Simulation summary

the orthorhombic InWO4(010) surface in #65 (3.5 Å film) was studied in r²SCAN+rVV10, where its DOS near E_F (about ±0.2 eV) equals 0.604 states/eV per atom.
tetragonal Al4Ru5Mn in #123 was studied in r2SCAN, where its DOS near E_F (about ±0.2 eV) equals 0.624 states/eV per atom, its spin polarisation of the electronic states near the Fermi level equals 14.88 % and its largest on-site spin moment equals 3.061 μB.
rhombohedral AlZn2PdY4 in #166 was studied in SOGGA, where its DOS near E_F (about ±0.2 eV) equals 0.647 states/eV per atom.
Sc3CuAl2 in P4/mmm was studied in WC, where its DOS near E_F (about ±0.2 eV) equals 0.700 states/eV per atom.